At the PBEsol level, a (100) slab of RbLiCl<sub>2</sub> (P4/nmm, no. 129) (4.7-Å-thick slab) shows a CBM depth below vacuum of 1.55 eV.

According to HSE06, the (11-20) surface of KNaGe2As2 (P3m1) (3.8 Å film) has a CBM depth below vacuum of 2.05 eV.

At the HSE06+D3 level, a sheet of HfSn3S5Se3 (Pm) (1 layer) shows a CBM depth below vacuum of 5.48 eV.

According to vdW-DF3-opt2, the (11-20) surface of In3Ga2P4Sb (R3m) (6.2 Å film) has a CBM depth below vacuum of 4.81 eV.

At the r2SCAN level, Te<sub>Se</sub> in a sheet of MgPSe<sub>3</sub> (1 of 24 replaced) shows a CBM depth below vacuum of 3.79 eV.

At the PBEsol level, Br<sub>F</sub> in a sheet of CuF<sub>3</sub> (1 of 24 replaced) (remark: doubtful) shows a CBM depth below vacuum of 8.51 eV.

According to optB88-vdW, a (100) slab of Cs<sub>2</sub>PdHgCl<sub>6</sub> (I4/mmm, no. 139) (3.7-Å-thick slab) has a CBM depth below vacuum of 3.99 eV.

At the HSE06 level, the (11-20) surface of MgCdZnSe3 (P3m1) (4.2 Å film) shows a CBM depth below vacuum of 3.23 eV.

At the r2SCAN+D3(BJ) level, a sheet of BSe (P-3m1) (3 layers) shows a CBM depth below vacuum of 2.80 eV.

At the LDA level, a (001) slab of SnGe<sub>2</sub> (I4<sub>1</sub>/amd, no. 141) (H-passivated thin film, t = 18.0 Å) shows a CBM depth below vacuum of 3.96 eV.

At the TASK level, a (010) slab of Ga<sub>3</sub>P<sub>2</sub>As (Cc, no. 9) (17.5-Å-thick slab) shows a CBM depth below vacuum of 3.61 eV.

At the LDA level, a nanosheet of SiSSe (P2<sub>1</sub>/c, no. 14) (3 ML) (remark: doubtful: the cell may not be fully relaxed) shows a CBM depth below vacuum of 3.42 eV.

At the WC level, a neutral chlorine monovacancy in a sheet of MnCaCl6 (32-atom simulation cell) shows a CBM depth below vacuum of 5.96 eV.

At the PBEsol level, a (100) film of PtSiS (about 9 Å thick, with Te for the outermost S) shows a CBM depth below vacuum of 4.56 eV.

According to PBEsol, a (11-20) slab of MgZn<sub>3</sub>Se<sub>3</sub>Te (R3m, no. 160) (10.3-Å-thick slab) has a CBM depth below vacuum of 3.74 eV.

According to HSE06, the (001) surface of CaTl2Br4 (C2/m) (15.8 Å film) has a CBM depth below vacuum of 2.31 eV.

At the PBEsol level, a (010) slab of TaO<sub>2</sub> (P2<sub>1</sub>/c, no. 14) (9.6-Å-thick slab) shows a CBM depth below vacuum of 4.06 eV.

At the r2SCAN+D3(BJ)-ATM level, a (100) slab of Ag<sub>2</sub>CuInS<sub>4</sub> (I-4, no. 82) (5.6-Å-thick slab) shows a CBM depth below vacuum of 4.40 eV.

According to r2SCAN, the (010) surface of InAl2As3 (Cc) (6.2 Å film) has a CBM depth below vacuum of 4.60 eV.

According to r2SCAN+rVV10, a (11-20) slab of LuCuO<sub>2</sub> (R-3m, no. 166) (5.1-Å-thick slab) has a CBM depth below vacuum of 2.07 eV.

At the vdW-DF3-opt1 level, a (100) slab of BaSF (C2/m, no. 12) (11.7-Å-thick slab) shows a CBM depth below vacuum of 1.51 eV.

At the vdW-DF-cx level, the (100) surface of Cd4HgS4Te (Imm2) (6.4 Å film) shows a CBM depth below vacuum of 3.96 eV.

According to vdW-DF3-opt1, a (11-20) slab of BaBePH (P3m1, no. 156) (13.9-Å-thick slab) has a CBM depth below vacuum of 2.45 eV.

At the revTPSS level, a (11-20) slab of MgPbSnSe<sub>3</sub> (P3m1, no. 156) (8.3-Å-thick slab) shows a CBM depth below vacuum of 3.39 eV.